PBEsol predicts that rhombohedral In2Al5As4Bi3 (R3m, No. 160) ([1-100] axis strained uniaxially by +1.6%) (remark: without LO-TO splitting) has a top optical phonon of 347 cm⁻¹.
PET-MAD-S 1.6+D3(BJ) (machine-learned potential) predicts that trigonal TeAsBr (P3m1, No. 156) (lattice parameters set to TeAsCl values) has a lowest optical phonon at the zone centre (negative if imaginary) of 80.40 cm⁻¹.
r2SCAN gives tetragonal ordered Hf0.5Zr0.5Cu (P4mm, No. 99) a density of states within about 0.2 eV of the Fermi level of 0.549 states/eV per atom and a mean Fermi velocity of 4.938 10⁵ m/s.
r2SCAN predicts that tetragonal MoIr (P4/mmm, No. 123) (lattice parameters set to VIr values) has a density of states within about 0.2 eV of the Fermi level of 0.409 states/eV per atom and a mean Fermi velocity of 8.451 10⁵ m/s.